## bare β-Si3N4 (10-10) surface, surface Si atom (bonded to 3 N; 0.1 Å below the adsorbate-free surface's top heavy atom; one of 2 alike) beside intact adsorbed CO, coverage 0.76 per nm²
r2SCAN ΔSCF on r2SCAN+rVV10 geometries results
remark: its lab check passed, but had no case like this; a bond of the surface opens
initial-state contribution to the Si 2p3/2 core-level shift relative to the substrate peak: 0.50 eV